{"compound": "Li₂P₂S₆", "space_group": "#12", "method": "r²SCAN", "high-frequency dielectric constant": 4.66, "ionic contribution to the dielectric constant": 4.25, "index of refraction": 2.16, "birefringence": 0.317, "reflectance in the transparent region below the gap": 0.135, "high-frequency polarizability α∞ [Å³ per formula unit]": 27.9}
{"compound": "thallium tin bromide (TlSn₂Br₅)", "space_group": "#140", "method": "r2SCAN and r2SCAN+rVV10", "high-frequency dielectric constant": 5.66, "index of refraction": 2.38, "birefringence": 0.220, "reflectance in the transparent region below the gap": 0.166, "high-frequency polarizability α∞ [Å³ per formula unit]": 35.6, "highest polar LO phonon frequency [cm^-1]": 184}
{"compound": "calcium molybdenum oxide (CaMo₂O₄)", "space_group": "#227", "method": "HSE06", "high-frequency dielectric constant": 4.43, "index of refraction": 2.10, "birefringence": 0.000, "reflectance in the transparent region below the gap": 0.126, "high-frequency polarizability α∞ [Å³ per formula unit]": 12.2}
{"compound": "CsAgCl2", "space_group": "P4/nmm", "method": "r2SCAN and r2SCAN+rVV10", "high-frequency dielectric constant": 3.05, "ionic contribution to the dielectric constant": 4.03, "index of refraction": 1.75, "birefringence": 0.025, "reflectance in the transparent region below the gap": 0.074, "high-frequency polarizability α∞ [Å³ per formula unit]": 11.8}